the loss of H⁻ from RhH(CO)$_3$ on gas-phase electron attachment to leave neutral Rh(CO)$_3$ was studied in ωB97M-V//ωB97X-D3(BJ) (remark: not checked against measurements), where its thermochemical threshold at 0 K equals 2.30 eV.
the gas-phase dissociative electron attachment e⁻ + SiH3(SH) → SiH3⁻ + SH was studied in CCSD(T)//ωB97X-D3(BJ) (remark: not checked against measurements), where its thermochemical threshold at 0 K equals 2.32 eV.